DFT results

Q: What does DFT (LDA) give for tetragonal CsNaTe in P4/nmm (remark: doubtful)?
A: The reciprocal of the direction-averaged inverse hole effective mass is 0.901 m₀.

Q: What does DFT-PBE give for defect chalcopyrite In<sub>2</sub>ZnTe<sub>4</sub> (-0.8% biaxial strain in the (001) plane)?
A: The V/N is 34.9 Å3/atom.

Q: What does MACE-MPA-0 (machine-learned potential) give for tetragonal Au<sub>6</sub>PdPt in P4/mmm (+2.4% biaxial strain in the (001) plane, other dimensions held)?
A: The strain energy per atom is 17.64 meV/atom and the mean in-plane normal stress in the tension-positive convention is 6.313 GPa.

Task: estimate the DFT-PBE result for GeSc2Te4 in I-4m2 (remark: doubtful: the gap is so narrow that the bands may be inverted).
Answer: average electron effective mass 0.41 m₀

Q: What does PET-MAD-S 1.6 (machine-learned potential) give for orthorhombic Hg<sub>3</sub>CdS<sub>3</sub>Se in Amm2 (remark: without LO-TO splitting)?
A: The highest optical phonon frequency at Γ is 274 cm⁻¹.

Q: What does rSCAN give for Si2CGe in Cm (+1% biaxial strain in the (010) plane) (remark: doubtful: the k-mesh, or the interpolation on it, may be too coarse)?
A: The electronic DOS in a window of about ±0.2 eV centered on the Fermi energy is 0.116 states/eV per atom.

Task: estimate the PBE+D3(BJ) result for monoclinic Pt<sub>2</sub>VS<sub>6</sub> in C2/m.
Answer: mean distance between the sulfur site and the 3 closest atoms 2.388 angstrom

Task: estimate the DFT-PBEsol result for TiBiFe2O6 in C2/m (remark: not the ground state).
Answer: formation enthalpy -1.45 eV atom⁻¹